DFT results

| compound | symmetry | case | method | remark | result |
|---|---|---|---|---|---|
| monoclinic Hg₂Zn₄S₅Se | Cm | neutral Zn vacancy (site 1 of 4), supercell of 36 atoms | DFT (PBEsol) | - | average outward displacement of the defect's nearest neighbors -0.213 angstrom; max. displacement of host atoms 0.300 angstrom |
| tistarite (Ti₂O₃) | - | (101̄1) face, 6.3 Å thick layer | BLYP | - | average DOS within approximately ±0.2 eV of the Fermi level 0.400 states/eV per atom |
| tetragonal Ti₃MoRuCo | P4mm | +0.5% biaxial strain in the (001) plane | SCAN | - | average DOS within approximately ±0.4 eV of the Fermi level 0.684 states/eV per atom; spin polarization near the Fermi level 10.83 %; maximum atom-resolved spin moment 1.296 μB |
| WMo | C2/m | (100) surface, 13.3 Å film | DFT (PBEsol) | - | average DOS within approximately ±0.2 eV of the Fermi level 0.695 states/eV per atom |
| tetragonal WGeSi(110) slab | I4mm | 4.6 Å thick layer | DFT (PBEsol) | - | work function Φ 4.56 eV |
| RhCo | P63/mmc | - | DFT (PBEsol) | without LO-TO splitting | highest optical phonon frequency at Γ 275 cm⁻¹ |
| orthorhombic Sn₂AsBr | Pmn2₁ | sheet, 2 monolayers | rev-vdW-DF2 | - | mean nearest-neighbour (NN) spacing 2.766 angstrom; out-of-plane distance between the outermost atoms 20.70 angstrom; mean spacing of neighbouring layers 11.49 angstrom |
| TiH2 | - | (101) film, about 8 Å thick, with Cl for the outermost H | LDA (VWN) | - | average DOS within approximately ±0.2 eV of the Fermi level 0.413 states/eV per atom |
| orthorhombic ordered ZnS₀.₇₅Se₀.₂₅ | Amm2 | neutral Se vacancy, supercell of 48 atoms | DFT (PBEsol) | - | computed largest spacing between adjacent energy levels near the Fermi level 1.778 eV; computed energy gap between occupied and unoccupied states 1.778 eV |
| AlB2-type HfB₂ | - | Al replacing B, 1-in-16 doping, with +1.6% equibiaxial strain parallel to (0001) | DFT (PBEsol) | - | average DOS within approximately ±0.4 eV of the Fermi level 0.090 states/eV per atom |
| InGaO3 | R-3 | (0001) surface, 4.7 Å film | PBE+D3(BJ) | - | valence band maximum below the vacuum level 5.34 eV |
| orthorhombic HfTe₅ | Cmcm | sheet, 1-layer | MACE-MPA-0+D3(BJ) (machine-learned potential) | - | cleaving energy 0.43 J/m2 |
| monoclinic Mo₃SSe₄Te | Cm | - | PBE+D3(BJ) | - | a 12.93 angstrom; unit-cell edge length b 3.295 angstrom; cell length c 9.955 angstrom; ρ_calc 7.035 g cm⁻³; mean nearest-neighbour (NN) spacing 2.502 angstrom; conventional unit cell angle β 121.8 degrees |
| W3Se5S | - | Sb substituting for Se (site 2 of 3) in a sheet, 1 in 20 | PET-OMat-S (machine-learned potential) | - | ΔE_sub 1.50 eV |
| Cu3Ir | Pm-3m | - | DFT (PBEsol) | - | mixing energy relative to Ir and Cu in the Fm3̄m structure 128.2 meV per atom; Voigt-Reuss-Hill Poisson ratio ν_VRH 0.363; polycrystalline longitudinal sound velocity 4.816 km s⁻¹; polycrystalline shear wave velocity 2.233 km s⁻¹; θD^el 325.9 K |
| tetragonal Ru₂IrCo(100) slab | I4/mmm | 3.7 Å thick layer | DFT (PBE) | - | computed E_gap 0.00 eV |